{"compound": "La2W2O9", "space_group": "P-1, triclinic", "system": "free holes", "method": "r2SCAN+SOC", "600 K Seebeck coefficient when doped to 1e+18 carriers per cubic centimeter [μV/K]": 722, "600 K Seebeck coefficient when doped to 1e+19 carriers per cubic centimeter [μV/K]": 524, "600 K Seebeck coefficient when doped to 1e+20 carriers per cubic centimeter [μV/K]": 326, "600 K Seebeck coefficient when doped to 1e+21 carriers per cubic centimeter [μV/K]": 129}